Calculated properties

SiH₄ on a C54 TiSi₂(131) surface terminated by both Si and Ti atoms (indexed with a < b < c); rev-vdW-DF2 (remark: some starts fell apart, so it may be short-lived); shortest bond from adsorbate Si to surface Ti: 2.67 Å; shortest bond from adsorbate H to surface Ti: 1.85 Å; longest Si-H bond length within the adsorbate: 1.67 Å
indium zinc oxide (amorphous, 1 In per 5 Zn), O atom (bonded to 1 In and 3 Zn at 1.93 to 2.23 Å), sample 6, generated by quenching, no defect introduced; HSE06 on r2SCAN geometries (remark: such values missed their lab check; a learned potential made the glass); quadrupole coupling C_Q of ¹⁷O: -1.88 MHz